Q: What does HSE give for the (110) surface of SrCa2Al (P4/mmm) (10.7 Å film) (remark: doubtful: it includes the strain energy of another functional's geometry)?
A: The surface energy per unit area is 0.5 J m-2.

Q: What does GGA-PBEsol give for Pd2Eu5 (C2/c)?
A: The volume is 29 Å^3/atom.

Task: estimate the r²SCAN result for neutral V_Mg (4-fold site) in PdMg2O4 (Imma) (56-atom cell).
Answer: net magnetic moment of the simulation cell (spin only) 1.97 μB and highest spin magnetic moment among all atomic sites 0.556 μB

Q: What does EAM (force field) give for Al2Mo3W2 (R-3m)?
A: The Hill-averaged shear modulus GH is 79.54 GPa, the E_Hill is 209.1 GPa, the elastic stiffness c11 is 303.5 GPa, the elastic stiffness c12 is 136.3 GPa, the elastic stiffness c13 is 129.0 GPa and the elastic stiffness c33 is 297.1 GPa.

Q: What does TM give for I_Cl (12-fold site) in SrBa2Cl6 (P-62m) (1 in 36)?
A: The theoretical widest band gap in the vicinity of the Fermi level is 3.809 eV and the theoretical HOMO-LUMO energy gap ΔEHL is 3.809 eV.

Task: estimate the r²SCAN result for YScInN3 (Pmmn).
Answer: theoretical band-gap energy 1.6 eV

Task: estimate the GGA-PBEsol result for the (10-10) surface of Pt2In3 (P-3m1) (11.8 Å film).
Answer: surface energy per unit area 1.3 J m-2

Q: What does r2SCAN+rVV10 give for a neutral Ta vacancy (site 2 of 2) in Ta2WSe2Te4 (P3m1) (36-atom cell)?
A: The mean radial displacement of the defect's first coordination shell (positive outward) is 0.029 Å and the largest atomic shift in the host crystal is 0.142 Å.